r2SCAN gives interstitial O at the coincidence interface of B20 CoSi(001) with Ta-terminated WC-type TaN(0001) (most stable interstitial site, solute density one per 1.54 nm², cells matched 8:21 at the surfaces, in-plane twist 0°, TaN strains -0.5% and -1.5%) (remark: not checked against measurements; an idealized interface, with no sites tried inside the TaN; may not be fully relaxed; the host has moments that may be an artifact; the interface was relaxed in a higher electronic state) a segregation energy relative to an interstitial site in bulk CoSi (negative = favourable) of -3.69 eV.

r2SCAN gives C in an interstitial site at the commensurate B20 CoSi(001)/TiN(111) interface with N termination on the TiN side (most stable interstitial site, solute density one per 1.15 nm², cells matched 6:15 at the surfaces, in-plane twist 0°, TiN strains 1.5% and -2.4%) (remark: not checked against measurements; an idealized interface, with no sites tried inside the TiN; may not be fully relaxed; the host has moments that may be an artifact; the interface was relaxed in a higher electronic state) a segregation energy relative to an interstitial site in bulk CoSi (negative = favourable) of -3.95 eV.

RPBE predicts that interstitial O at the coincidence interface of B20 CoSi(001) with Ru(0001) (1 solute per 0.96 nm², 5:15 surface unit cell match, twist angle 11.6°, Ru strain 2.5% and -1.4%) (remark: not checked against measurements; an idealized interface, with no sites tried inside the Ru; the interface was relaxed in a higher electronic state) has a minimum segregation energy over all sites, referenced to an interstitial site in bulk CoSi (negative = attractive) of -1.80 eV.